First-principles data

tetragonal Li2SrTiO4 [I-42m, No. 121] by hybrid DFT (HSE06) → electron effective mass 2.44 m₀
monoclinic CaMg3H4N4 [P2, No. 3] by hybrid DFT (HSE06) → theoretical smallest valence-to-conduction band gap at the same k-point 3.572 eV
half-Heusler LiZnAs [F-43m], at 4.5 GPa by hybrid DFT (HSE06) → theoretical smallest valence-to-conduction band gap at the same k-point 1.992 eV; vs measured: LiZnAs (F-43m) at ambient pressure: band gap 1.51 eV
trigonal LaTiTaO6 [P-31c, No. 163], +1% biaxial (0001) strain at constant perpendicular cell length by hybrid DFT (HSE06) → theoretical smallest valence-to-conduction band gap at the same k-point 5.225 eV
Sb4O2S2TeSe [Cm], -1% uniaxial strain along [010] by GW (G₀W₀@r²SCAN) → theoretical band gap 1.19 eV
rhombohedral InGa3Al3Sb7 [R3m, No. 160] by PET-OMAD-S (machine-learned potential) → modulus of rigidity (Hill average) 25.81 GPa, Young's modulus (Voigt–Reuss–Hill average) 65.49 GPa, elastic modulus C11 86.15 GPa, elastic modulus C12 29.75 GPa, elastic modulus C13 24.58 GPa, elastic modulus C33 94.88 GPa
tetragonal Ti4VIr3 [I4/mmm, No. 139] by PET-OMat-S (machine-learned potential) → bulk modulus B 200 GPa
monoclinic InGaAlP3 [Cc, No. 9] by MACE-MPA-0 (machine-learned potential) → modulus of rigidity (Hill average) 39.72 GPa, Young's modulus (Voigt–Reuss–Hill average) 102.8 GPa, VRH Poisson's ratio 0.294, estimated Vickers hardness (empirical correlation) 5.997 GPa, longitudinal wave speed c_L in a polycrystal 6.050 km/s, transverse elastic wave velocity in the polycrystal 3.269 km/s
L12 Ni3Fe [Pm-3m] by DFT (LDA) → theoretical band gap 0.00 eV
trigonal BaSrIn4O8 [P-31m, No. 162] by MACE-MPA-0 (machine-learned potential) → E_form -1.95 eV per atom
In2SiGeS6 [Cm] by HSE06+D3(BJ) → bulk modulus B 39 GPa
ScHfTi2N4 [P2/m] by DFT (PBEsol) (remark: without LO-TO splitting) → highest-frequency Γ mode without LO–TO splitting 609 cm-1
Ba3CaSbTe2Cl [Immm] by DFT (r2SCAN) → electron effective mass 0.40 m₀
Cs2NaTaTeSe3 [Cm] by MN12-SX → theoretical band gap 2.39 eV
YScF6 [Fm-3m] by hybrid DFT (HSE06) (remark: doubtful) → electron effective mass 1.80 m₀
monoclinic BaMgB2O5 [C2, No. 5] by HSE12s → theoretical smallest valence-to-conduction band gap at the same k-point 6.797 eV, modulus of rigidity (Hill average) 28.43 GPa, Young's modulus (Voigt–Reuss–Hill average) 73.38 GPa, VRH Poisson's ratio 0.291, longitudinal wave speed c_L in a polycrystal 5.101 km/s, transverse elastic wave velocity in the polycrystal 2.771 km/s